Computed values

r²SCAN+rVV10 run on Rb3AsCl6 (P2_1/c, No. 14) finished: band centre from the valence band top (filled shells, Cl 3p) = -1.74 eV
r²SCAN+rVV10 run on Rb2SrThSe4 (P2/m, No. 10) finished: band centre from the valence band top (filled shells, Se 4p) = -1.18 eV
r²SCAN+U run on Cs2PuBr6 (Fm-3m, No. 225) finished: band centre from the valence band top (filled shells, Br 4p) = -1.21 eV
r²SCAN+rVV10 run on Cs3Sn2I4Br3 (Imm2, No. 44) finished: band centre from the valence band top (filled shells, I 5p) = -2.77 eV, electrons per atom (filled shells, Br 4p) = 5.5, band centre from the valence band top (filled shells, Br 4p) = -3.38 eV
r²SCAN+rVV10 run on KHgScBr6 (P-31c, No. 163) finished: band centre from the valence band top (filled shells, Br 4p) = -1.43 eV
r2SCAN run on KInS2 (R-3m, No. 166) finished: band centre from the valence band top (filled shells, S 3p) = -1.47 eV
r²SCAN+rVV10 run on Li2HgGa2Cl6 (P-1) finished: band centre from the valence band top (filled shells, Cl 3p) = -2.89 eV
r2SCAN run on CuCoZrS4 (Imma, No. 74) finished: band centre from the valence band top (filled shells, S 3p) = -3.66 eV
r²SCAN+U+rVV10 run on TlSrMnBr5 (C2/c) finished: band centre from the valence band top (filled shells, Br 4p) = -1.36 eV
r²SCAN+rVV10 run on LaCuSnSe3 (P21/m) finished: band centre from the valence band top (filled shells, Sn 5s) = -5.62 eV, electrons per atom (filled shells, Sn 5p) = 1.6, electrons per atom (filled shells, Se 4p) = 4.6, band centre from the valence band top (filled shells, Se 4p) = -2.97 eV
r²SCAN+rVV10 run on Cs2BaU2Se7 (I4/mmm, No. 139) finished: band centre from the valence band top (filled shells, U 5f) = -1.02 eV, electrons per atom (filled shells, Se 4p) = 4.6, band centre from the valence band top (filled shells, Se 4p) = -1.87 eV
r2SCAN run on jamesonite (Pb4FeSb6S14) finished: band centre from the valence band top (filled shells, Sb 5s) = -9.17 eV, electrons per atom (filled shells, Sb 5p) = 2.4, electrons per atom (filled shells, S 3p) = 4.7, band centre from the valence band top (filled shells, S 3p) = -3.35 eV